[ωB97M-V//r²SCAN+rVV10] aminated (001) surface of monoclinic HfO₂ with bridging NH₂ and OH densities of 3.8 and 3.8 nm⁻², respectively, reaction [C6H6N]* + HfCl4 → Cl* + [C6H6N]HfCl3 at a full inhibitor layer of aniline (bound by aniline + NH2* → C6H6N* + NH3; 3.8 per nm²), A = 1.06 nm² per cell (remark: not checked against measurements; the slab has a lower form): reaction energy between isolated reactants and isolated products = 1.15 eV
[transition-state theory on optB88-vdW//r²SCAN+rVV10] bare W(110) surface, reaction HfCp(NMe2)3 → C11H22HfN3* + H* (by C-H scission; HfCp(NMe2)3 = (cyclopentadienyl)tris(dimethylamido)hafnium) at a full inhibitor layer of butyltrihydroxysilane (bound by Si(nBu)(OH)3 → SiC4H11O3* + ½ H2; 5.4 per nm²), less one molecule per cell,, 10 Pa gas pressure, 1.48 nm² cell (remark: not checked against measurements; from a constrained structure, not a true saddle; the final products' energy is unknown; the reference layer relaxed to a lower form; with estimated vibrations): log10(r_net / s⁻¹) per site at 150 °C, competing reactions neglected = -69.8, log10(r_net / s⁻¹) per site at 250 °C, competing reactions neglected = -57.8, log10(r_net / s⁻¹) per site at 350 °C, competing reactions neglected = -49.7
[r²SCAN+rVV10] bare Ru(0001) surface, reaction C4H11O3Si* + H2O → Si(nBu)(OH)3 + OH* at a full inhibitor layer of butyltrihydroxysilane (bound by Si(nBu)(OH)3 → SiC4H11O3* + ½ H2; 5.1 per nm²), A = 1.57 nm² per cell (remark: this method missed its lab check on layers' densities and losses): reaction energy between isolated reactants and isolated products = 1.35 eV
[r²SCAN+rVV10] pristine TiN(100), reaction Si2Cl6 → Si(SiCl3)Cl2* + Cl* at a full inhibitor layer of aniline (bound by aniline → C6H6N* + ½ H2; 4.5 per nm²), A = 1.78 nm² per cell: transition-state Si–Cl distance (reacting atoms) = 2.44 Å, transition-state Cl–Ti distance (reacting atoms) = 3.17 Å